Hf3Zn [Pmm2] | GGA-PBE | electronic density of states near the Fermi level (within about 0.2 eV): 0.860 states/eV per atom | average Fermi velocity: 2.128 10⁵ m/s
HfTiV2N4 [P2/m], +3% biaxial strain in the (001) plane, other dimensions held | GGA-PBE | electronic density of states near the Fermi level (within about 0.2 eV): 0.574 states/eV per atom
ZrTi₂Ta₂N₅ (zirconium titanium tantalum nitride) [R3m] | WC | electronic density of states near the Fermi level (within about 0.2 eV): 0.421 states/eV per atom
rock-salt VC [Fm-3m] | GGA-PBEsol | electronic density of states near the Fermi level (within about 0.2 eV): 0.541 states/eV per atom | average Fermi velocity: 4.818 10⁵ m/s
SrNbO₃ (strontium niobium oxide) [Imma], on the lattice of SrZrO3 | GGA-PBEsol | electronic density of states near the Fermi level (within about 0.2 eV): 0.280 states/eV per atom
TaW intermetallic [R3̄m] | GGA-PBEsol | electronic density of states near the Fermi level (within about 0.2 eV): 1.118 states/eV per atom | average Fermi velocity: 4.977 10⁵ m/s
RuIrO₄ (ruthenium iridium oxide) [Cmmm], -2.25% biaxial strain in the (100) plane, other dimensions held | r²SCAN | electronic density of states near the Fermi level (within about 0.2 eV): 0.414 states/eV per atom | strain energy per atom: 28.65 meV atom⁻¹ | average of the two in-plane principal stresses (tension taken as positive): -19.97 GPa
L12 YTl₃ | GGA-PBEsol (remark: doubtful) | electronic density of states near the Fermi level (within about 0.2 eV): 0.447 states/eV per atom
VMn₂Tl intermetallic [Fm3̄m] | GGA-PBEsol (remark: doubtful) | electronic density of states near the Fermi level (within about 0.2 eV): 0.705 states/eV per atom | average Fermi velocity: 2.805 10⁵ m/s | spin polarisation of the electronic states near the Fermi level: 3.96 % | Hill-averaged shear modulus GH: 22.31 GPa | Young's modulus (Voigt–Reuss–Hill average): 62.74 GPa | elastic modulus C11: 123.7 GPa
ordered In₀.₇₅Al₀.₂₅ [P4/mmm] | GGA-PBE | electronic density of states near the Fermi level (within about 0.2 eV): 0.476 states/eV per atom | average Fermi velocity: 10.24 10⁵ m/s
VCoB₂ (vanadium cobalt boride) [I4̄m2], at 5 GPa | rev-vdW-DF2 | electronic density of states near the Fermi level (within about 0.2 eV): 0.486 states/eV per atom
TiMoS₄ (titanium molybdenum sulfide) [P6̄m2], on the lattice of WMoS4 | r²SCAN+D3(BJ) (remark: doubtful) | electronic density of states near the Fermi level (within about 0.2 eV): 0.115 states/eV per atom